crystal  system  functional  remark  total electron-impact ionization cross section at 10 eV [Å²]  total electron-impact ionization cross section at 12 eV [Å²]  total electron-impact ionization cross section at 15 eV [Å²]  total electron-impact ionization cross section at 20 eV [Å²]  total electron-impact ionization cross section at 30 eV [Å²]  total electron-impact ionization cross section at 50 eV [Å²]
gaseous Ir(acac)(CO)2  name: (acetylacetonato)dicarbonyliridium  binary-encounter-Bethe (BEB) theory on Hartree-Fock orbitals with an ωB97M-V threshold  not checked against measurements; Hartree-Fock's electronic state may differ from DFT's  0.380  1.26  2.96  7.08  14.6  21.6
gaseous WBr4  name: tungsten tetrabromide  binary-encounter-Bethe (BEB) theory on Hartree-Fock orbitals with an ωB97M-V threshold  not checked against measurements; Hartree-Fock's electronic state may differ from DFT's  0.372  0.876  3.50  8.69  14.7  18.9
gaseous Ru(EtCp)Me(CO)2  name: dicarbonyl(ethylcyclopentadienyl)(methyl)ruthenium  binary-encounter-Bethe (BEB) theory on Hartree-Fock orbitals with an ωB97M-V threshold  not checked against measurements; Hartree-Fock's electronic state may differ from DFT's  0.482  1.47  3.63  8.97  17.9  25.9
gaseous NbMe5  name: pentamethylniobium  binary-encounter-Bethe (BEB) theory on Hartree-Fock orbitals with an ωB97M-V threshold  not checked against measurements; Hartree-Fock's electronic state may differ from DFT's  0.317  1.12  3.10  8.05  14.6  19.7